Simulation summary

A C atom (in a molecule with no bond to the surface; bonded to 2 O and C) of intact adsorbed acetic acid on (0001)-oriented β-Si3N4 with surface concentrations of 6.0 × 10¹⁴ NH2/cm² and 6.0 × 10¹⁴ NH/cm² (coverage 0.67 per nm²) was studied in r2SCAN+rVV10, where its minimum bond distance r_min(C–O) equals 1.22 Å, its largest bonded C–O distance equals 1.32 Å, its C-C bond distance equals 1.50 Å and its vertical distance above the highest heavy atom of the adsorbate-free surface equals 2.5 Å.
Within r2SCAN+rVV10, a C atom (in C2H3O2; bonded to 2 O and C) of reacted acetic acid (split into C2H3O2 (on Al) and H (on O)) on bare (0001) surface of α-Al2O3 (coverage 0.73 per nm²) (remark: other products may be lower) is found to have a minimum bond distance r_min(C–O) of 1.24 Å, a largest bonded C–O distance of 1.30 Å, a C-C bond distance of 1.50 Å and a vertical distance above the highest heavy atom of the adsorbate-free surface of 2.9 Å.
Within r2SCAN+rVV10, a C atom (in a molecule with no bond to the surface; bonded to 2 O and C) of intact adsorbed acetic acid on (101) surface of α-cristobalite SiO2 with a single-silanol density of 4.9 nm⁻² (coverage 0.61 per nm²) is found to have a minimum bond distance r_min(C–O) of 1.23 Å, a largest bonded C–O distance of 1.31 Å, a C-C bond distance of 1.49 Å and a vertical distance above the highest heavy atom of the adsorbate-free surface of 1.8 Å.
Within r2SCAN+rVV10, a C atom (in CHO2; bonded to 2 O, and to Ru of the surface) of reacted HCOOH (split into CHO2 (on Ru) and H (on Ru)) on clean Ru(0001) (coverage 0.99 per nm²) (remark: other products may be lower) is found to have a minimum bond distance r_min(C–O) of 1.26 Å, a largest bonded C–O distance of 1.33 Å, an adsorbate–substrate bond distance d(C–Ru) of 2.03 Å and a vertical distance above the highest heavy atom of the adsorbate-free surface of 1.9 Å.
Within r2SCAN+rVV10, a C atom (bonded to 2 O and C) of intact adsorbed tBuCOOH on hydroxylated monoclinic HfO2(-111) surface (2.3 terminal OH/nm², 2.3 bridging OH/nm²) (coverage 0.76 per nm²) (remark: at best metastable, as a reacted form is lower) is found to have a minimum bond distance r_min(C–O) of 1.25 Å, a largest bonded C–O distance of 1.28 Å, a C-C bond distance of 1.52 Å and a vertical distance above the highest heavy atom of the adsorbate-free surface of 1.5 Å.
Within r2SCAN+rVV10, a C atom (in C9H21O6Ti; bonded to 2 O and 2 C) of the adsorbed product of the step O-Ti(OiPr)3* + O3 → O-Ti(OiPr)2(OCMe2-OOOH)* (earlier: Ti(OiPr)4 binds at O-H and loses OiPr as iPrOH) on hydroxylated anatase TiO2(001) at a terminal OH coverage of 4.7 nm⁻² (coverage 0.78 per nm²) (remark: the real surface's full reconstruction is left out; the product may have lower forms) is found to have a minimum bond distance r_min(C–O) of 1.40 Å, a largest bonded C–O distance of 1.43 Å, a C-C bond length (min) of 1.52 Å, a longest C–C bond of 1.53 Å and a vertical distance above the highest heavy atom of the adsorbate-free surface of 2.8 Å.